| formula | symmetry | case | theory | remark | result |
|---|---|---|---|---|---|
| otherwise clean Si(001)-(2×1) surface | - | band of the Si-Cl stretch of Cl bonded to Si (mixed with the motion of the slab's own bonds; one mode per cell) at the reacting site before the step Cl* + H* → HCl(g) (at neighbouring atoms of two dimers in one row (Si-Cl and Sn-H)), A_cell = 2.4 nm² | r²SCAN+rVV10 | - | harmonic normal-mode frequency 533 cm^-1; harmonic wavenumber with deuterium substituted for hydrogen 533 cm^-1 |
| β-phase Si3N4 (0001) surface with areal densities of 6.0 NH2/nm² and 6.0 NH/nm² | - | band of the Si-N stretch of NH bonded to Hf and Si (mixed with the motion of the slab's own bonds; one mode per cell) at the reacting site after the step N-H* + Hf(NMe2)4 → N-Hf(NMe2)3* + HNMe2, A_cell = 1.5 nm² | r²SCAN+rVV10 | such values missed their lab check in r2SCAN+rVV10; the product may have lower forms | harmonic normal-mode frequency 891 cm^-1 |
| α-cristobalite SiO2(101) surface with 4.9 single silanol groups per nm² | - | band of the O-H stretch of hydrogen-bonded OH bonded to Si (the higher in wavenumber of 2 such; one mode per cell) at the reacting site after the step O-H* + Mo(NtBu)2(NMe2)2 → O-Mo(NtBu)2(NMe2)* + HNMe2, A_cell = 1.6 nm² | r²SCAN+rVV10 | such values missed their lab check in r2SCAN+rVV10; the product may have lower forms | harmonic normal-mode frequency 3608 cm^-1; harmonic wavenumber with deuterium substituted for hydrogen 2629 cm^-1 |
| α-Al2O3(0001) (hydroxylated, bridging OH: 15.3 nm⁻²) | - | band of the Si-O stretch of O bonded to two Al and Si (mixed with the skeletal bend at Si bonded to three C and O; one mode per cell) at the reacting site after the step O-H* + SiMe3Cl → O-SiMe3* + HCl, A_cell = 1.4 nm² | rev-vdW-DF2 | such values missed their lab check in r2SCAN+rVV10; the product may have lower forms | harmonic normal-mode frequency 890 cm^-1 |
| 4H-SiC | - | Si–O defect pair (Si_C–O_i), 4H polytype, charge +2, C1 symmetry, local vibrational mode: the 3rd highest of 5, in a phonon gap | r2SCAN meta-GGA | its lab check passed, but had no case like this | mode frequency (harmonic) 704 cm^-1; harmonic vibrational frequency with ¹⁸O substituted for ¹⁶O at the defect O atom 703 cm^-1; harmonic vibrational frequency with silicon-30 substituted for the defect's silicon-28 atom 700 cm^-1 |
| Ge(100)-2×1 saturated with one OH and one H per dimer (OH groups aligned on one side of the row) | - | band of the C-C stretch of CH3 bonded to C (mixed with the N-C stretch of CH3 bonded to N; the higher in wavenumber of 2 such; one mode per cell) at the reacting site after the step O-H* + Hf(NEtMe)4 → O-Hf(NEtMe)3* + HNEtMe, A_cell = 1.3 nm² | DFT (PBEsol) | the product may have lower forms | harmonic normal-mode frequency 1030 cm^-1 |
| monoclinic HfO2 | P2_1/c | C–H defect pair (C_O–H_i), charge +3, at a 3-fold site of O, C1 symmetry, local vibrational mode: the 4th highest of 5 | r2SCAN meta-GGA | its lab check passed, but had no case like this | mode frequency (harmonic) 960 cm^-1; harmonic vibrational wavenumber after ¹²C → ¹³C isotopic substitution of the defect's C 938 cm^-1; harmonic vibrational frequency with ¹⁸O substituted for ¹⁶O at an O site 1.43 Å from the defect C atom 946 cm^-1 |